Calculated properties

Formula & Symmetry & Theory & Net moment [μB/atom] \\
\hline
Ga4Se3S & P3m1 & r2SCAN+rVV10 & 0.00 \\